Calculated properties

Calculations on Zr2V2CN (P2/m) with SevenNet-0 (machine-learned potential) yield a shear modulus (Hill average) of 56.94 GPa, a Young's modulus (Hill average) of 151.7 GPa, a Poisson's ratio (Hill average) of 0.332, a longitudinal speed of sound in a polycrystal of 6.081 km/s, a transverse speed of sound in a polycrystal of 3.051 km/s and an elastic Debye temperature of 422.3 K.